Relaxed structures from a DFT study of interstitial Zn at the perfect 60° dislocation in Si (Fd-3m)

They can include metastable forms and reference structures, such as a clean host or a free molecule. Learned potentials proposed many of the starting structures, and made any amorphous part.

The defect in the dipole's cell (Si576Zn, charge -2), relaxed in r2SCAN:
577
Lattice="18.2425 -18.9558 -1.0481 21.6862 18.9558 0.6063 0 0 15.3992" pbc="T T T"
Si 23.862 -0.402 -0.162
Si 17.619 -2.764 -0.057
Si 26.013 0.456 -0.134
Si 19.851 -16.199 0.005
Si 22.125 -15.39 0.019
Si 15.47 -3.602 0.008
Si 22.103 -3.558 -0.023
Si 24.313 -2.742 0.003
Si 15.506 -15.443 0.054
Si 15.657 -13.091 0.127
Si 22.292 -13.025 0.07
Si 17.861 -12.253 0.084
Si 24.559 -12.259 0.113
Si 17.9 -9.894 0.104
Si 24.603 -9.867 0.112
Si 20.109 -9.083 0.082
Si 13.495 -6.843 0.143
Si 20.051 -6.721 0.054
Si 26.844 -6.642 0.131
Si 15.637 -5.956 0.086
Si 22.262 -5.922 0.055
Si 11.287 -3.183 0.142
Si 13.543 -9.163 0.171
Si 26.855 -9.066 0.173
Si 29.091 -5.747 0.198
Si 29.086 -3.287 0.165
Si 11.342 -9.9 0.336
Si 10.881 -0.934 0.328
Si 31.526 -2.621 0.358
Si 32.186 -0.3 0.443
Si 9.119 -6.146 0.476
Si 38.82 -0.437 0.512
Si 34.494 0.395 0.499
Si 6.902 -6.786 0.596
Si 9.129 -3.858 0.585
Si 34.967 2.724 0.711
Si 4.967 -2.737 0.751
Si 30.815 3.804 0.902
Si 33.036 6.746 0.874
Si 5.423 -0.403 0.964
Si 7.697 0.318 1.033
Si 1.153 0.42 0.97
Si 30.819 6.097 0.998
Si 8.402 2.625 1.132
Si 28.597 9.861 1.129
Si 28.688 3.038 1.313
Si 10.838 3.293 1.343
Si 10.843 5.748 1.298
Si 26.468 6.761 1.277
Si 13.085 9.062 1.32
Si 26.409 9.094 1.272
Si 24.287 13.07 1.34
Si 17.674 5.909 1.434
Si 24.305 5.928 1.385
Si 13.091 6.637 1.363
Si 19.886 6.706 1.429
Si 19.831 9.068 1.398
Si 15.337 9.86 1.376
Si 22.042 9.876 1.37
Si 22.082 12.235 1.39
Si 15.384 12.253 1.375
Si 17.654 13.014 1.412
Si 24.435 15.423 1.412
Si 15.619 2.723 1.498
Si 22.314 2.743 1.538
Si 17.827 3.544 1.516
Si 24.466 3.577 1.476
Si 17.826 15.377 1.462
Si 20.103 16.185 1.472
Si 13.967 -0.461 1.677
Si 20.535 -0.415 1.73
Si 16.106 0.385 1.668
Si 22.714 0.401 1.74
Si 29.098 0.792 1.688
Si 18.782 -15.399 1.939
Si 18.751 -3.569 1.885
Si 14.367 -2.812 1.927
Si 20.935 -2.762 1.878
Si 27.127 -0.326 1.895
Si 16.55 -16.248 1.959
Si 18.951 -13.041 1.998
Si 21.184 -12.232 1.996
Si 21.228 -9.868 2.007
Si 16.804 -9.1 2.035
Si 23.463 -9.077 2.027
Si 16.738 -6.747 2.012
Si 23.419 -6.701 1.993
Si 18.921 -5.928 1.97
Si 25.651 -5.889 2.035
Si 12.354 -3.912 2.046
Si 25.533 -3.509 1.964
Si 27.77 -2.629 2.043
Si 14.602 -12.269 2.064
Si 14.622 -9.932 2.092
Si 27.978 -9.915 2.116
Si 30.228 -6.614 2.145
Si 12.431 -6.195 2.12
Si 32.513 -5.877 2.246
Si 10.239 -9.171 2.298
Si 32.641 -3.49 2.285
Si 34.983 -2.766 2.346
Si 10.224 -6.869 2.361
Si 35.513 -0.44 2.421
Si 37.78 0.375 2.444
Si 31.308 0.68 2.408
Si 5.853 -5.96 2.543
Si 8.108 -2.949 2.545
Si 5.918 -3.63 2.642
Si 34.008 3.607 2.671
Si 10.834 -0.901 2.773
Si 31.806 2.941 2.776
Si 34.083 5.937 2.771
Si 2.193 -0.394 2.894
Si 4.471 0.419 2.934
Si 8.556 -0.665 2.953
Si 4.968 2.751 2.992
Si 29.721 6.818 2.965
Si 29.698 9.123 3.026
Si 7.306 3.476 3.059
Si 7.43 5.865 3.094
Si 27.552 6.036 3.214
Si 9.713 6.606 3.2
Si 11.962 9.909 3.226
Si 25.315 9.914 3.195
Si 25.337 12.248 3.241
Si 12.144 2.624 3.323
Si 27.653 3.711 3.307
Si 14.282 5.876 3.308
Si 16.515 6.689 3.345
Si 23.196 6.725 3.308
Si 16.475 9.067 3.309
Si 23.135 9.079 3.285
Si 18.713 9.854 3.322
Si 18.761 12.22 3.333
Si 20.997 13.027 3.325
Si 25.561 2.786 3.422
Si 14.39 3.493 3.386
Si 21.176 3.555 3.443
Si 21.01 5.913 3.357
Si 21.174 15.385 3.386
Si 23.41 16.229 3.364
Si 12.678 0.303 3.502
Si 18.992 2.747 3.462
Si 17.217 -0.424 3.635
Si 19.382 0.4 3.629
Si 23.86 -0.402 3.721
Si 22.1 -3.559 3.827
Si 17.629 -2.768 3.801
Si 26.006 0.466 3.765
Si 19.849 -16.198 3.854
Si 15.512 -15.441 3.901
Si 22.121 -15.383 3.867
Si 22.29 -13.021 3.919
Si 17.864 -12.254 3.934
Si 20.109 -9.084 3.931
Si 20.049 -6.721 3.901
Si 15.639 -5.959 3.942
Si 22.26 -5.923 3.905
Si 15.482 -3.604 3.853
Si 11.209 -3.002 3.855
Si 24.312 -2.743 3.857
Si 15.658 -13.086 3.97
Si 24.557 -12.256 3.96
Si 17.899 -9.894 3.954
Si 24.602 -9.866 3.961
Si 26.855 -9.069 4.023
Si 13.511 -6.877 4.047
Si 26.844 -6.646 3.982
Si 29.095 -5.761 4.047
Si 29.089 -3.312 4.01
Si 13.551 -9.188 4.05
Si 11.344 -9.91 4.191
Si 31.528 -2.652 4.21
Si 9.129 -6.097 4.314
Si 32.188 -0.343 4.295
Si 6.913 -6.754 4.437
Si 9.121 -3.797 4.409
Si 38.817 -0.441 4.358
Si 34.493 0.391 4.355
Si 4.993 -2.738 4.615
Si 34.975 2.724 4.563
Si 33.032 6.736 4.73
Si 1.133 0.424 4.81
Si 30.824 3.785 4.765
Si 5.526 -0.414 4.854
Si 30.815 6.083 4.853
Si 7.869 0.296 4.97
Si 8.435 2.631 4.993
Si 28.599 9.891 4.973
Si 26.427 6.855 5.104
Si 26.392 9.167 5.109
Si 10.854 3.301 5.201
Si 10.849 5.751 5.153
Si 24.296 5.945 5.233
Si 13.096 6.638 5.214
Si 13.087 9.063 5.171
Si 19.831 9.068 5.247
Si 15.339 9.859 5.226
Si 22.042 9.877 5.217
Si 15.386 12.249 5.226
Si 22.084 12.237 5.239
Si 24.294 13.065 5.19
Si 15.606 2.725 5.344
Si 28.73 2.97 5.26
Si 24.448 3.591 5.326
Si 17.67 5.907 5.283
Si 19.884 6.704 5.277
Si 17.655 13.009 5.261
Si 17.828 15.371 5.311
Si 24.452 15.421 5.269
Si 20.101 16.182 5.32
Si 22.299 2.755 5.385
Si 17.821 3.54 5.365
Si 13.833 -0.504 5.498
Si 15.999 0.376 5.5
Si 20.525 -0.415 5.579
Si 22.68 0.41 5.583
Si 18.754 -3.572 5.74
Si 20.936 -2.76 5.731
Si 27.238 -0.323 5.709
Si 16.554 -16.244 5.811
Si 18.786 -15.4 5.792
Si 21.185 -12.233 5.848
Si 23.42 -6.7 5.844
Si 18.928 -5.93 5.822
Si 12.282 -3.741 5.809
Si 25.54 -3.505 5.812
Si 14.37 -2.813 5.765
Si 18.952 -13.042 5.85
Si 14.615 -12.285 5.919
Si 21.228 -9.867 5.858
Si 16.809 -9.099 5.886
Si 23.464 -9.078 5.878
Si 16.746 -6.744 5.863
Si 12.384 -6.066 5.936
Si 25.653 -5.886 5.886
Si 27.787 -2.638 5.882
Si 14.639 -9.957 5.952
Si 27.979 -9.913 5.967
Si 30.231 -6.614 5.999
Si 10.244 -9.147 6.139
Si 32.518 -5.881 6.1
Si 32.65 -3.497 6.14
Si 10.216 -6.843 6.2
Si 34.991 -2.768 6.195
Si 31.395 0.647 6.245
Si 35.528 -0.444 6.27
Si 37.794 0.375 6.295
Si 5.869 -5.948 6.398
Si 8.17 -2.945 6.419
Si 29.104 0.885 6.373
Si 5.962 -3.616 6.507
Si 34.033 3.611 6.528
Si 31.841 2.934 6.625
Si 34.093 5.94 6.623
Si 2.172 -0.395 6.719
Si 4.429 0.43 6.741
Si 4.966 2.755 6.833
Si 29.717 6.851 6.802
Si 8.758 -0.72 6.912
Si 7.305 3.49 6.9
Si 7.429 5.875 6.94
Si 29.702 9.151 6.866
Si 27.51 6.173 7.026
Si 9.713 6.612 7.05
Si 27.586 3.888 7.066
Si 23.135 9.09 7.136
Si 11.964 9.909 7.078
Si 25.315 9.929 7.06
Si 25.346 12.263 7.1
Si 12.148 2.594 7.183
Si 25.569 2.8 7.248
Si 14.388 3.483 7.241
Si 14.28 5.869 7.161
Si 21.008 5.918 7.209
Si 16.514 6.685 7.196
Si 23.192 6.737 7.158
Si 16.475 9.064 7.16
Si 18.712 9.851 7.173
Si 18.76 12.216 7.184
Si 20.995 13.023 7.175
Si 21.167 15.38 7.233
Si 23.398 16.225 7.206
Si 18.987 2.749 7.312
Si 21.171 3.559 7.295
Si 12.745 0.278 7.429
Si 17.2 -0.42 7.454
Si 23.827 -0.395 7.534
Si 19.371 0.4 7.465
Si 25.97 0.454 7.538
Si 17.618 -2.761 7.644
Si 19.856 -16.201 7.706
Si 22.128 -15.39 7.72
Si 15.469 -3.599 7.708
Si 22.106 -3.554 7.676
Si 24.316 -2.732 7.701
Si 15.522 -15.442 7.76
Si 15.663 -13.09 7.829
Si 22.294 -13.025 7.771
Si 17.866 -12.251 7.785
Si 24.561 -12.259 7.813
Si 17.902 -9.892 7.805
Si 24.604 -9.867 7.813
Si 20.111 -9.081 7.783
Si 13.498 -6.836 7.842
Si 20.052 -6.719 7.754
Si 26.849 -6.641 7.832
Si 15.639 -5.952 7.787
Si 22.263 -5.919 7.755
Si 11.288 -3.178 7.842
Si 13.548 -9.155 7.87
Si 26.856 -9.066 7.873
Si 29.098 -5.75 7.899
Si 29.103 -3.295 7.861
Si 11.348 -9.884 8.034
Si 10.882 -0.93 8.029
Si 31.548 -2.629 8.057
Si 9.121 -6.138 8.176
Si 38.837 -0.441 8.213
Si 32.258 -0.323 8.163
Si 34.539 0.386 8.216
Si 6.902 -6.773 8.294
Si 9.13 -3.852 8.285
Si 34.991 2.72 8.417
Si 4.966 -2.738 8.451
Si 30.824 3.844 8.578
Si 33.043 6.765 8.57
Si 5.421 -0.403 8.664
Si 7.696 0.317 8.733
Si 1.164 0.416 8.67
Si 30.825 6.131 8.686
Si 29.072 0.92 8.822
Si 8.402 2.624 8.832
Si 28.594 9.878 8.826
Si 28.658 3.174 8.963
Si 10.838 3.293 9.043
Si 10.844 5.747 8.999
Si 26.424 6.852 8.982
Si 13.086 9.061 9.022
Si 26.387 9.162 8.978
Si 24.288 13.067 9.045
Si 17.674 5.912 9.135
Si 24.291 5.946 9.081
Si 13.092 6.636 9.064
Si 19.886 6.708 9.13
Si 19.832 9.07 9.099
Si 15.34 9.856 9.079
Si 22.042 9.878 9.071
Si 15.388 12.247 9.081
Si 22.082 12.236 9.091
Si 17.658 13.009 9.113
Si 24.435 15.421 9.114
Si 15.618 2.725 9.199
Si 22.302 2.754 9.233
Si 17.826 3.547 9.218
Si 24.449 3.594 9.158
Si 17.833 15.371 9.165
Si 20.109 16.182 9.173
Si 13.966 -0.458 9.38
Si 20.522 -0.412 9.43
Si 16.104 0.388 9.373
Si 22.694 0.411 9.433
Si 27.213 -0.271 9.486
Si 18.789 -15.397 9.642
Si 18.752 -3.567 9.585
Si 14.368 -2.809 9.628
Si 20.936 -2.757 9.577
Si 16.56 -16.247 9.665
Si 18.955 -13.038 9.699
Si 21.188 -12.228 9.696
Si 21.233 -9.862 9.707
Si 16.804 -9.1 9.735
Si 23.468 -9.069 9.727
Si 16.738 -6.747 9.712
Si 23.428 -6.689 9.692
Si 18.922 -5.927 9.67
Si 25.661 -5.87 9.733
Si 12.355 -3.907 9.746
Si 25.554 -3.483 9.658
Si 27.797 -2.59 9.725
Si 14.598 -12.271 9.761
Si 14.621 -9.932 9.791
Si 27.98 -9.915 9.817
Si 30.229 -6.612 9.849
Si 12.433 -6.189 9.82
Si 10.243 -9.159 9.996
Si 32.516 -5.879 9.951
Si 32.646 -3.493 9.989
Si 34.99 -2.769 10.046
Si 31.181 0.699 9.987
Si 10.226 -6.859 10.061
Si 35.551 -0.449 10.126
Si 37.804 0.373 10.147
Si 5.853 -5.959 10.247
Si 8.108 -2.949 10.246
Si 5.918 -3.629 10.345
Si 31.786 2.933 10.441
Si 33.994 3.598 10.356
Si 10.833 -0.9 10.475
Si 34.078 5.932 10.463
Si 2.196 -0.397 10.599
Si 4.473 0.418 10.636
Si 8.554 -0.664 10.654
Si 4.97 2.751 10.693
Si 29.725 6.846 10.653
Si 29.701 9.145 10.721
Si 7.306 3.476 10.76
Si 7.431 5.865 10.794
Si 27.622 3.822 10.937
Si 27.536 6.121 10.883
Si 9.714 6.607 10.9
Si 11.963 9.91 10.928
Si 25.312 9.924 10.923
Si 12.145 2.624 11.024
Si 14.282 5.876 11.01
Si 16.516 6.688 11.048
Si 23.193 6.729 11.014
Si 16.477 9.066 11.013
Si 23.134 9.082 10.99
Si 18.714 9.853 11.026
Si 18.763 12.218 11.037
Si 25.334 12.255 10.956
Si 20.999 13.025 11.029
Si 25.561 2.831 11.097
Si 14.39 3.493 11.088
Si 21.176 3.557 11.146
Si 21.009 5.915 11.062
Si 21.175 15.383 11.089
Si 23.411 16.226 11.068
Si 12.676 0.303 11.205
Si 18.992 2.748 11.164
Si 17.22 -0.423 11.339
Si 19.385 0.402 11.335
Si 23.891 -0.381 11.381
Si 26.041 0.513 11.369
Si 22.11 -3.547 11.523
Si 17.63 -2.767 11.501
Si 24.325 -2.726 11.548
Si 19.852 -16.197 11.557
Si 15.504 -15.438 11.597
Si 22.123 -15.382 11.569
Si 22.292 -13.019 11.619
Si 17.863 -12.252 11.632
Si 20.111 -9.079 11.63
Si 20.054 -6.715 11.599
Si 15.64 -5.958 11.642
Si 22.267 -5.914 11.602
Si 15.483 -3.603 11.553
Si 11.208 -3.002 11.556
Si 15.656 -13.084 11.667
Si 24.559 -12.253 11.66
Si 17.901 -9.891 11.653
Si 24.604 -9.863 11.66
Si 13.551 -9.187 11.749
Si 26.856 -9.064 11.721
Si 13.511 -6.876 11.746
Si 26.847 -6.639 11.679
Si 29.093 -5.744 11.746
Si 29.091 -3.287 11.704
Si 11.345 -9.908 11.887
Si 31.518 -2.625 11.898
Si 32.156 -0.3 11.897
Si 9.129 -6.098 12.016
Si 34.484 0.396 12.022
Si 6.913 -6.757 12.14
Si 9.121 -3.798 12.111
Si 38.823 -0.442 12.066
Si 4.993 -2.739 12.318
Si 34.965 2.724 12.251
Si 29.219 0.662 12.416
Si 30.81 3.809 12.419
Si 33.034 6.739 12.421
Si 1.136 0.426 12.515
Si 30.814 6.1 12.539
Si 5.527 -0.415 12.557
Si 7.869 0.296 12.672
Si 8.435 2.631 12.693
Si 28.601 9.887 12.678
Si 28.714 2.945 12.769
Si 26.446 6.828 12.832
Si 26.401 9.146 12.829
Si 10.853 3.301 12.902
Si 10.849 5.752 12.853
Si 24.302 5.943 12.935
Si 13.095 6.639 12.915
Si 13.086 9.064 12.872
Si 15.338 9.859 12.929
Si 22.043 9.875 12.923
Si 22.085 12.235 12.944
Si 15.385 12.25 12.93
Si 24.294 13.065 12.904
Si 15.608 2.723 13.046
Si 24.455 3.59 13.026
Si 17.671 5.905 12.986
Si 19.885 6.702 12.983
Si 19.832 9.066 12.951
Si 17.654 13.009 12.964
Si 17.827 15.371 13.014
Si 24.452 15.421 12.977
Si 20.1 16.181 13.022
Si 22.308 2.753 13.085
Si 17.824 3.538 13.068
Si 13.834 -0.506 13.199
Si 16.001 0.374 13.202
Si 20.555 -0.411 13.274
Si 22.723 0.412 13.274
Si 18.758 -3.571 13.438
Si 20.942 -2.759 13.428
Si 27.221 -0.296 13.353
Si 16.544 -16.243 13.507
Si 18.779 -15.399 13.49
Si 18.949 -13.041 13.549
Si 21.184 -12.232 13.547
Si 23.421 -6.697 13.542
Si 18.93 -5.929 13.521
Si 12.281 -3.746 13.509
Si 25.539 -3.499 13.511
Si 14.368 -2.816 13.465
Si 14.608 -12.288 13.616
Si 21.229 -9.865 13.557
Si 16.807 -9.101 13.585
Si 23.465 -9.075 13.576
Si 16.746 -6.745 13.562
Si 12.381 -6.072 13.636
Si 25.655 -5.882 13.582
Si 27.778 -2.619 13.578
Si 14.635 -9.96 13.651
Si 27.979 -9.91 13.666
Si 30.227 -6.605 13.695
Si 10.24 -9.16 13.839
Si 32.512 -5.865 13.796
Si 32.637 -3.473 13.833
Si 10.213 -6.854 13.9
Si 34.982 -2.76 13.893
Si 31.351 0.699 13.863
Si 35.501 -0.433 13.957
Si 37.776 0.378 13.991
Si 5.87 -5.953 14.102
Si 8.17 -2.948 14.12
Si 5.963 -3.62 14.209
Si 34.005 3.604 14.213
Si 31.793 2.961 14.304
Si 34.083 5.934 14.318
Si 2.171 -0.392 14.424
Si 4.429 0.431 14.443
Si 4.967 2.756 14.534
Si 29.725 6.825 14.505
Si 8.758 -0.722 14.612
Si 7.305 3.491 14.6
Si 7.429 5.876 14.639
Si 29.699 9.13 14.569
Si 27.656 3.705 14.744
Si 27.557 6.03 14.714
Si 9.713 6.614 14.748
Zn 29.135 0.455 14.819
Si 23.14 9.081 14.84
Si 11.962 9.915 14.777
Si 25.325 9.909 14.775
Si 25.351 12.248 14.808
Si 12.148 2.593 14.882
Si 14.388 3.482 14.94
Si 14.279 5.868 14.861
Si 21.015 5.912 14.911
Si 16.513 6.684 14.897
Si 23.201 6.728 14.865
Si 16.474 9.063 14.861
Si 18.711 9.851 14.874
Si 18.759 12.217 14.885
Si 20.993 13.023 14.877
Si 21.165 15.381 14.934
Si 23.395 16.23 14.908
Si 18.995 2.745 15.013
Si 25.567 2.783 14.954
Si 21.181 3.552 14.999
Si 12.743 0.276 15.128
Si 17.212 -0.422 15.15
Si 19.387 0.397 15.161
